Computed values

Task: estimate the r2SCAN result for Pd3In7 (Im-3m, cubic) (at T = 300 K) (remark: metallic, and in good metals electrons carry most of the heat; the lattice part leaves out scattering by electrons, so may be too high).
Answer: κel at 300 K from the Wiedemann–Franz relation 58 W/m-K, phononic part of the thermal conductivity 1.9 W/m-K, isotope-pure lattice thermal conductivity (LTC) 1.9 W/m-K, lattice contribution to the thermal conductivity with 100 nm grains 1.2 W/m-K, phonon thermal diffusivity Dph 1.0 mm²/s, CV per unit volume 1.88 MJ/(m³ K) and anharmonic linewidth/frequency (heat-capacity-weighted, %) 3.6